Task: estimate the DD-r2SCAN result for hafnium replacing aluminum complexed with carbon replacing oxygen in sapphire (Al2O3) (in its lowest form at each charge) (remark: not checked against measurements).
Answer: (+1/0) defect level above the top of the valence band 3.81 eV, pressure coefficient of the energy separation from the VBM up to the (+1/0) level 3 meV/GPa and pressure coefficient of the (+1/0) transition level relative to the conduction band, as depth below the CBM 47 meV/GPa

Q: What does HSE06 (relaxed in HSE06) give for F occupying the oxygen site in a-InGaZnO4 cooled from the melt at 270 K/ps (at an O site originally bonded to Ga at 1.88 Å, In at 2.18 Å, Ga at 2.22 Å, In at 2.30 Å) (remark: a learned potential made the glass; not checked against measurements; one site in one model; may include the glass's own relaxation; includes a lasting rearrangement of the glass)?
A: The (+1/−1) defect level below the bottom of the conduction band is 0.00 eV.

Q: What does ωB97X-D3(BJ) give for the TiH2I2···AlH2I product complex formed by gas-phase ligand exchange between TiHI3 and AlH3 (singlet)?
A: The entropy relative to the separated reactants at 298 K and 1 bar is -158.7 J/(mol K), the bond length d_Ti–Al of the additional bond between the two reacting species is 2.56 Å, the Mayer bond order of the extra titanium–aluminum bond connecting the two reactant fragments is 0.51, the bond length d_Ti–H of the additional bond between the two reacting species is 1.90 Å, the Mayer bond order of the extra titanium–hydrogen bond connecting the two reactant fragments is 0.35 and the bond length d_H–Al of the additional bond between the two reacting species is 1.66 Å.

Q: What does r2SCAN+rVV10 give for the Nb_n cluster (n = 4) on a clean wurtzite ZnO(10-10) slab (remark: this method missed its lab check; reactions weren't searched for, so a lower one may exist)?
A: The ΔE (surface-bond-breaking vs lowest-energy intact configuration) is -3.19 eV.

Task: estimate the r2SCAN+rVV10 result for the band of the bend of CH bonded to two C and Ru (mixed with the Si-O stretch of OH bonded to Ru and Si; the 5th highest in wavenumber of 5 such; 6 modes per cell) at the reacting site after the step O-H* + RuCp2 → O-Ru(C5H5)* + CpH on SiO2(101) (α-cristobalite, 4.9 single silanols/nm²) (1.6 nm² cell) (remark: such values missed their lab check in r2SCAN+rVV10; the product may have lower forms).
Answer: intensity-weighted harmonic frequency ΣI_iω_i/ΣI_i 844 cm⁻¹ and harmonic frequency with H replaced by D 655 cm⁻¹

Q: What does r²SCAN give for an O atom (neighbours Ga at 1.82 Å (which has 4 O), In at 2.08 Å (4 O), In at 2.17 Å (5 O); 2.42 Å from the defect) at an O vacancy (charge +2; the missing O was bonded to 3 In and 1 Ga; nearest metals Ga at 2.2 Å, In at 2.3 Å, In at 2.8 Å and Ga at 3.9 Å) in amorphous In-Ga-Zn oxide (In:Ga:Zn = 10:1:1) (remark: not checked against measurements; a learned potential made the glass; includes a lasting rearrangement of the glass; without the cell's charged background, about 0.2 eV higher per unit of positive charge; with the core hole its sign may differ)?
A: The initial-state oxygen 1s core-electron binding energy minus its mean value in the film without defects is 0.42 eV and the change in the atom's initial-state O 1s binding energy on introducing the defect is 0.60 eV.

Q: What does rev-vdW-DF2 with HSE06 band edges give for interstitial Au in In3AlAs4 [P-43m] (an ordered alloy, with the pure elements as reservoirs) (remark: a lower state may be missing; not checked against measurements)?
A: The defect formation energy E^f for a mid-gap Fermi level is 1.54 eV and the thermodynamically stable charge state at EF = E_VBM + Eg/2 is 1 e.

Task: estimate the harmonic transition-state theory on optB88-vdW//rev-vdW-DF2 result for cleavage of chlorine from surface-bound Ti(CH3)Cl3, with Ti(CH3)Cl2 and Cl both staying adsorbed, on Al3Ti(110) terminated by aluminum (remark: the same calculation in rev-vdW-DF2 missed its lab check on barriers).
Answer: log10 of the forward rate coefficient in s⁻¹ at 200 °C 7.9, log10 of the forward rate coefficient in s⁻¹ at 300 °C 8.9, log10 of the forward rate coefficient in s⁻¹ at 400 °C 9.6, common logarithm of the rate constant of the back reaction in s⁻¹ per site, at 300 °C and unit coverages 11.4 and log10 of the fraction of gas-phase collisions with the surface that lead to reaction at 300 °C 0.0

Q: What does r²SCAN give for silicon replacing yttrium complexed with germanium replacing yttrium in C-type O3Y2 (charge 0, C1 symmetry, local vibrational mode: the 2nd highest of 4, mainly a stretch of O-Si)?
A: The fraction of the mode's kinetic energy on one O atom 1.68 Å from the defect Si atom is 0.63, the fraction of the mode's kinetic energy localized on the defect's Si atom is 0.31 and the tilt of the defect Si atom's oscillation direction away from ⟨111⟩ is 5 degrees.

Task: estimate the LDA on r2SCAN+rVV10 geometries result for an unsupported 6-cation-layer (111) slab cleaved from ferroelectric o-ZrO2 (Pca21) (polar axis c, 1×2 cell, with 2 × (OH⁻ added on the positive face and H⁺ added on the negative face), doped with 2 Al for Zr and 1 O vacancy per 92 Å² cell, dopants in the outermost cation layer at the polarization's negative face) (remark: not checked against measurements; includes a lasting rearrangement of the host).
Answer: E_sol (α-Al2O3 and m-ZrO2 references) 0.612 eV per Al

Q: What does r2SCAN ΔSCF give for a vacancy on the aluminum sublattice complexed with hafnium replacing aluminum in wurtzite AlN (charge -2, atom: N with 3 Al at 1.78 to 1.80 Å, 2.1 Å from the defect) (remark: such values missed their lab check)?
A: The N 1s XPS chemical shift relative to the defect-free host is -2.66 eV, the initial-state term of ΔEB(N 1s) (defective minus perfect crystal) is -2.57 eV and the screening contribution to the N 1s binding-energy shift with respect to the pristine crystal is -0.09 eV.

Q: What does PBEsol ΔSCF on r2SCAN geometries give for an O atom (bonded to 2 Hf at 2.05 to 2.30 Å and 2 Zr at 2.10 to 2.46 Å; 2.5 Å from the defect's centre; 4.1 Å into the orthorhombic Hf0.5Zr0.5O2 from the electrode's outer plane that the polarization points away from) at an O vacancy (4.0 Å into the orthorhombic Hf0.5Zr0.5O2 from the electrode's outer plane that the polarization points away from) in a stack of o-Hf0.5Zr0.5O2 layer with TiN(111) contacts on both sides and a surplus of 5.6 O atoms per nm² (remark: atoms' shifts narrowly missed their lab check; one small model of the interface; the oxide has a head-to-head domain wall; the oxide's binding energies are probably too high)?
A: The O 1s BE (vs. EF, calibrated to one measured line) is 531.43 eV.